- Zn3PBr2F in Pm: r2SCAN+rVV10 mean Bader charge (Zn) 0.91 e, mean Bader charge (P) -0.86 e, mean Bader charge (Br) -0.56 e, mean Bader charge (F) -0.76 e
- Ti3Sb2(PO4)6 in R3: r2SCAN mean Bader charge (Ti) 2.44 e, mean Bader charge (Sb) 2.10 e, mean Bader charge (P) 3.89 e, mean Bader charge (O) -1.45 e
- La2Au2Sn in P4/mbm: r2SCAN mean Bader charge (La) 1.55 e, mean Bader charge (Au) -1.26 e, mean Bader charge (Sn) -0.60 e
- Fr2CeF6 in P-3m1: r2SCAN+U mean Bader charge (Fr) 0.95 e, mean Bader charge (Ce) 2.62 e, mean Bader charge (F) -0.75 e
- Li4MgCd3 in P-4m2: r2SCAN mean Bader charge (Li) 0.85 e, mean Bader charge (Mg) 1.01 e, mean Bader charge (Cd) -1.47 e
- Hf2ZrNi4Bi2Sb2 in I-42m: r2SCAN mean Bader charge (Hf) 1.58 e, mean Bader charge (Zr) 1.56 e, mean Bader charge (Ni) -0.75 e, mean Bader charge (Bi) -0.35 e, mean Bader charge (Sb) -0.51 e
- CuZnF6 in R-3: r2SCAN mean Bader charge (Cu) 1.83 e, mean Bader charge (Zn) 1.70 e, mean Bader charge (F) -0.59 e
- AgNi2S3 in P-3m1: r2SCAN mean Bader charge (Ag) 0.39 e, mean Bader charge (Ni) 0.58 e, mean Bader charge (S) -0.52 e